DFT results

* Tl2Se (P-3m1, #164), keeping the In2Se lattice: GGA-PBEsol wavenumber of the lowest-lying optical phonon at the Brillouin zone centre (negative if imaginary) 70.92 cm^-1
* ordered Ga0.2Al0.8P (I-4m2, #119): GGA-PBEsol wavenumber of the lowest-lying optical phonon at the Brillouin zone centre (negative if imaginary) 86.38 cm^-1, direction-averaged optical dielectric constant 8.735, lattice thermal conductivity (κ_xx + κ_yy + κ_zz)/3 at 300 K 39.31 W/m-K, lattice thermal conductivity κ_⊥ (normal to c) at 300 K 46.46 W/m-K, isotopically pure lattice thermal conductivity κ_pure at 300 K, averaged over x, y and z 39.82 W/m-K, static refractive index n(0) averaged over directions 2.955
* MgCd3Zn3Se7 (R3m, #160): GGA-PBEsol wavenumber of the lowest-lying optical phonon at the Brillouin zone centre (negative if imaginary) 20.88 cm^-1, lattice thermal conductivity (κ_xx + κ_yy + κ_zz)/3 at 300 K 4.711 W/m-K, lattice thermal conductivity κ_⊥ (normal to c) at 300 K 5.170 W/m-K, κ_L along the c axis at 300 K 3.795 W/m-K, isotopically pure lattice thermal conductivity κ_pure at 300 K, averaged over x, y and z 4.828 W/m-K
* Nb4SiC2P (P-6m2, #187): PET-OMAD-S (machine-learned potential) wavenumber of the lowest-lying optical phonon at the Brillouin zone centre (negative if imaginary) 113.9 cm^-1
* IrN2 (P2_1/c, #14), under uniaxial strain of +0.75% in the [100] direction: PET-OMat-S (machine-learned potential) wavenumber of the lowest-lying optical phonon at the Brillouin zone centre (negative if imaginary) 172.8 cm^-1
* CoZnSi (P2_1/m, #11), keeping the CoAlSi lattice: HSE wavenumber of the lowest-lying optical phonon at the Brillouin zone centre (negative if imaginary) 114.6 cm^-1
* Cu3Sn (P6_3/mmc, #194), (11-20)-plane biaxial strain: +3%: PET-MAD-S 1.6 (machine-learned potential) wavenumber of the lowest-lying optical phonon at the Brillouin zone centre (negative if imaginary) 75.15 cm^-1
* Ag2InF5 (Immm): r²SCAN wavenumber of the lowest-lying optical phonon at the Brillouin zone centre (negative if imaginary) 59.55 cm^-1, direction-averaged optical dielectric constant 2.819, static refractive index n(0) averaged over directions 1.679
* CdRhNiTl (F-43m, #216): HSE wavenumber of the lowest-lying optical phonon at the Brillouin zone centre (negative if imaginary) 111.4 cm^-1
* In3GaAl2Sb6 (Pmm2, #25): SevenNet-0 (machine-learned potential) wavenumber of the lowest-lying optical phonon at the Brillouin zone centre (negative if imaginary) 32.04 cm^-1
* Zr2In2N (R-3m, #166): r²SCAN wavenumber of the lowest-lying optical phonon at the Brillouin zone centre (negative if imaginary) 55.93 cm^-1
* SrAgPd2Ga (I-4m2, #119): PET-OMAD-S (machine-learned potential) wavenumber of the lowest-lying optical phonon at the Brillouin zone centre (negative if imaginary) 56.04 cm^-1
* Sr4SnTe5 (I4/mmm, #139), +1.5% axial strain along [001] at fixed cross-section: GGA-PBEsol wavenumber of the lowest-lying optical phonon at the Brillouin zone centre (negative if imaginary) -53.21 cm^-1
* Co7Al (Fm-3m, #225): MEAM (force field) wavenumber of the lowest-lying optical phonon at the Brillouin zone centre (negative if imaginary) -44.91 cm^-1
* MgTaRu2 (P4/mmm, #123): r²SCAN wavenumber of the lowest-lying optical phonon at the Brillouin zone centre (negative if imaginary) 109.0 cm^-1
* SnO2 (Pnma), on the lattice of PbO2: r²SCAN wavenumber of the lowest-lying optical phonon at the Brillouin zone centre (negative if imaginary) -58.20 cm^-1
* CsCaP (P4/nmm, #129), (001)-plane biaxial strain: +1%: r²SCAN wavenumber of the lowest-lying optical phonon at the Brillouin zone centre (negative if imaginary) 48.30 cm^-1, direction-averaged optical dielectric constant 5.260, static refractive index n(0) averaged over directions 2.293, Δn (n_e − n_o) -0.059
* Y3CuSnS7 (P6_3, #173), (0001)-plane biaxial strain: +3%: GGA-PBEsol wavenumber of the lowest-lying optical phonon at the Brillouin zone centre (negative if imaginary) 56.48 cm^-1, direction-averaged optical dielectric constant 8.558, static refractive index n(0) averaged over directions 2.925, Δn (n_e − n_o) -0.015
* Hf4PtCu (P4/mmm): HSE wavenumber of the lowest-lying optical phonon at the Brillouin zone centre (negative if imaginary) 56.63 cm^-1
* CuZn2Al (Pmmn, #59): GGA-PBEsol wavenumber of the lowest-lying optical phonon at the Brillouin zone centre (negative if imaginary) 60.93 cm^-1
* Ga7As3Sb4 (R3m): r²SCAN wavenumber of the lowest-lying optical phonon at the Brillouin zone centre (negative if imaginary) 30.04 cm^-1, lattice thermal conductivity (κ_xx + κ_yy + κ_zz)/3 at 300 K 18.80 W/m-K, lattice thermal conductivity κ_⊥ (normal to c) at 300 K 20.90 W/m-K, κ_L along the c axis at 300 K 14.59 W/m-K, isotopically pure lattice thermal conductivity κ_pure at 300 K, averaged over x, y and z 19.16 W/m-K
* HgPdAu6 (I4/mmm, #139): BLYP wavenumber of the lowest-lying optical phonon at the Brillouin zone centre (negative if imaginary) 48.48 cm^-1
* Mg2HfS3O (Cm, #8): r²SCAN wavenumber of the lowest-lying optical phonon at the Brillouin zone centre (negative if imaginary) 87.08 cm^-1, direction-averaged optical dielectric constant 4.488, static refractive index n(0) averaged over directions 2.119
* Mg2Pd3Zn (P4/mmm, #123): GGA-PBEsol wavenumber of the lowest-lying optical phonon at the Brillouin zone centre (negative if imaginary) 84.06 cm^-1, e-ph resistivity at 300 K (I ∥ ab) 4.317 micro-ohm cm, phonon-limited resistivity along the c axis at 300 K 2.861 micro-ohm cm, electron-phonon mass enhancement parameter λ 0.134, mean free path of electrons at 300 K 36.86 nm
* ordered Cd0.75Zn0.25Se (Amm2, #38), strained +1.2% in shear between [010] and [100]: HSE wavenumber of the lowest-lying optical phonon at the Brillouin zone centre (negative if imaginary) 37.73 cm^-1
* AlB2-type ScB2 (P6/mmm): HSE wavenumber of the lowest-lying optical phonon at the Brillouin zone centre (negative if imaginary) 425.1 cm^-1
* BePbSn2Te4 (P2/m, #10): PET-OMAD-S (machine-learned potential) wavenumber of the lowest-lying optical phonon at the Brillouin zone centre (negative if imaginary) -164.4 cm^-1
* Sr2ZnSe2F2 (P-4m2): LDA wavenumber of the lowest-lying optical phonon at the Brillouin zone centre (negative if imaginary) 86.72 cm^-1
* t-HfO2: r²SCAN wavenumber of the lowest-lying optical phonon at the Brillouin zone centre (negative if imaginary) 59.64 cm^-1, direction-averaged optical dielectric constant 4.729, static refractive index n(0) averaged over directions 2.175, Δn (n_e − n_o) -0.110 [measured: HfO2 (phase not stated): electronic permittivity = 4 (refractive index squared), refractive index = 1.95 (infrared)]
* austenitic MnNi2Ga: N12 wavenumber of the lowest-lying optical phonon at the Brillouin zone centre (negative if imaginary) 157.8 cm^-1
* LaYCo (Immm, #71), P = 8 GPa: PET-OMat-S (machine-learned potential) wavenumber of the lowest-lying optical phonon at the Brillouin zone centre (negative if imaginary) 39.27 cm^-1
* FeSi-type PtAl, under uniaxial strain of +3.6% in the [111] direction: GGA-PBEsol wavenumber of the lowest-lying optical phonon at the Brillouin zone centre (negative if imaginary) 92.66 cm^-1